Computed values

formula, symmetry, case, theory, remark, result
SnSi5C6, "P3m1, #156", -2% axial strain in the [0001] direction, PET-OMat-S (machine-learned potential), -, strain-induced change in total energy 6.904 meV/atom; stress along the uniaxial loading direction (positive for tension) -9.757 GPa
LiBiCl6, R-3, +2% uniaxial strain along [0001], PBE, -, strain-induced change in total energy 0.620 meV/atom; stress along the uniaxial loading direction (positive for tension) 0.362 GPa
CoIr2Ru3, "P-3m1, #164", -0.75% axial strain in the [0001] direction, PET-OMat-S (machine-learned potential), -, strain-induced change in total energy 1.268 meV/atom; stress along the uniaxial loading direction (positive for tension) -4.018 GPa
Cr7W6, "R-3m, #166", "(0001) biaxial strain, ε = +0.75%", PBE, -, strain-induced change in total energy 2.352 meV/atom; avg. in-plane stress (+ = tension) 3.792 GPa
BaCaSn2O6, P4/mmm, -2.4% biaxial strain in the (001) plane, LDA, doubtful, strain-induced change in total energy 19.86 meV/atom
Zr4Co2In5, P2/m, +1.5% biaxial strain in the (001) plane, PET-OMAD-S (machine-learned potential), -, strain-induced change in total energy 3.463 meV/atom; avg. in-plane stress (+ = tension) 2.027 GPa
Y3AlO6, Cm, "+2.4% biaxial strain in the (001) plane, other dimensions held", PET-OMAD-S (machine-learned potential), -, strain-induced change in total energy 9.883 meV/atom; avg. in-plane stress (+ = tension) 3.964 GPa
ZrYCl2, -, "sheet, biaxially strained in plane by +2.4%", PET-MAD-S 1.6 (machine-learned potential), -, strain-induced change in total energy 9.483 meV/atom; mean normal membrane stress (tension positive) 2.167 N/m